Calculated properties

Formula  Space group  System  Method  Remark  Result  experiment
trigonal CNTi4V2  P-3m1  -  HSE  -  calculated electronic band gap 0.00 eV  -
BaSr2Cd  I4/mmm  on the lattice of BaSr2Zn  r2SCAN+SOC  -  N(E) within ~0.2 eV of EF 0.906 states/eV per atom  -
orthorhombic MnTe  Cmc21  +1.6% uniaxial strain parallel to [100]  LMBJ  -  maximum local spin moment 4.070 μB  unstrained MnTe (NiAs type, P63/mmc): ordered moment = 5 μB (for Mn)
ScPtAgIn  F-43m  -  MACE-MPA-0 (machine-learned potential)  without LO-TO splitting  maximum zone-center phonon frequency (no LO-TO splitting) 182 1/cm  -
HfNb2S6  P-31m  -  HSE06+D3(BJ)  -  elastic tensor component C33 73.11 GPa; elastic tensor component C44 25.58 GPa; isotropic Poisson ratio (VRH) 0.192  -
triclinic Ag3Au3Fr2S4  P-1  -  BEEF-vdW  -  cell volume per atom 34.6 Å3/atom  -
orthorhombic MgPb2SSe2  Cmc21  -  r²SCAN  doubtful  orientationally averaged effective hole mass (harmonic average) 0.322 m_0  -
chalcopyrite BeN2Si  I-42d  -1.5% biaxial strain parallel to (100)  TASK  -  calculated Eg^dir 4.696 eV  -
hexagonal AgCaP  P63/mmc  -  MACE-MPA-0 (machine-learned potential)  -  frequency of the lowest Γ-point optical mode (negative values denote imaginary frequencies) 49.05 1/cm  -
hexagonal CsS2Sc  P63/mmc  -  GGA-PBEsol  -  bulk elastic modulus 51 GPa  -
Hf3ZrC4  P-6m2  -  GGA-PBEsol  -  ρph(300 K) in the ab plane 14.36 uOhm cm; c-axis resistivity due to electron-phonon scattering at 300 K 10.07 uOhm cm; electron-phonon interaction constant lambda 0.221; electron mean free path at 300 K 19.24 nm  -
cubic CoCuGaSc  F-43m  -  r²SCAN  doubtful: a missing or small moment may come from starting with too little spin, or none  cell volume per atom 13.7 Å3/atom  -